1. PbAgCs2Br5Cl (I4mm, No. 107): SevenNet-0 (machine-learned potential) (remark: doubtful: the cells may differ in a second way, such as a distortion that only some of them made, so their differences needn't come from the stated change) energy of mixing from Cs2AgPbCl6 and Cs2AgPbBr6 in the I4/m structure 1.511 meV/atom